- D022 TaPd3, Ag_Ta defect, substitution level 1/9: r²SCAN a-axis lattice constant 3.912 Å, lattice parameter c 7.960 Å, average nearest-neighbor distance at the 12-coordinate dopant site 2.830 Å, relative change in volume per atom 0.321 %
- Nb2GaC MAX phase (space group P63/mmc), Si substituting for Ga, 1 in 8: LDA (remark: doubtful: it includes the strain energy of another functional's geometry) substitution energy -0.06 eV
- TaSn2 (space group Fddd), (100) surface plane, slab thickness = 4.2 Å: GGA-PBEsol work function Φ 4.16 eV
- Cs2MnF2Cl4 (space group I4/mmm): optPBE-vdW highest spin moment of any atom 2.792 μ_B